With harmonic transition-state theory on r2SCAN+rVV10//rev-vdW-DF2, we obtain for CH$_{3}$CH$_{2}$I* → CH$_{3}$CHI* + H* on Ru(0001) precovered with 9.8 CO/nm² (A = 1.02 nm²) (remark: the same calculation in rev-vdW-DF2 missed its lab check on clean surfaces' barriers; further bonds break past the saddle) a log10 of the forward rate constant in s⁻¹ (200 °C) of 0.6, a log10 of the forward rate constant in s⁻¹ (300 °C) of 2.6 and a log10 of the forward rate constant in s⁻¹ (400 °C) of 4.0. With harmonic transition-state theory on optB88-vdW//rev-vdW-DF2, we obtain for Rh(CH$_{2}$CHCH$_{2}$)(CO)$_{2}$* → Rh(CH$_{2}$CHCH$_{2}$)(CO)* + CO* on CH$_{2}$CHCH$_{2}$-precovered Rh(111) (2.0 CH$_{2}$CHCH$_{2}$/nm²) (A = 1.01 nm²) (remark: the same calculation in rev-vdW-DF2 missed its lab check on clean surfaces' barriers; no saddle, as the path falls straight to the products; may be too fast, as any rise to the separated fragments isn't counted) a log10 of the forward rate constant in s⁻¹ (200 °C) of 13.0, a log10 of the forward rate constant in s⁻¹ (300 °C) of 12.9, a log10 of the forward rate constant in s⁻¹ (400 °C) of 12.8 and a log10 of the reaction probability per collision from the gas (300 °C, if the layer doesn't block it) of 0.0. With harmonic transition-state theory on rev-vdW-DF2, we obtain for H$_{2}$* → 2 H* over hfac-covered Ir(211) at an hfac density of 2.2 nm⁻² (1.82 nm² cell, hfac: hexafluoroacetylacetonate) (remark: this method missed its lab check on clean surfaces' barriers; it may split as it lands; the saddle is mainly another motion than the bond's breaking) a log10 of the forward rate constant in s⁻¹ (200 °C) of 12.5, a log10 of the forward rate constant in s⁻¹ (300 °C) of 12.5 and a log10 of the forward rate constant in s⁻¹ (400 °C) of 12.6. With harmonic transition-state theory on optB88-vdW//rev-vdW-DF2, we obtain for the reaction Mo((CH3)3CN)2(N(CH3)2)2* → Mo((CH3)3CN)2(CH3NCH2)(N(CH3)2)* + H* on Mo(321) precovered with 7.8 H per nm² (A = 1.67 nm²) (remark: the same calculation in rev-vdW-DF2 missed its lab check on clean surfaces' barriers; may be too fast, as any rise to the separated fragments isn't counted) a log10 of the forward rate constant in s⁻¹ (200 °C) of 5.8, a log10 of the forward rate constant in s⁻¹ (300 °C) of 7.1, a log10 of the forward rate constant in s⁻¹ (400 °C) of 8.1 and a log10 of the reaction probability per collision from the gas (300 °C, if the layer doesn't block it) of 0.0.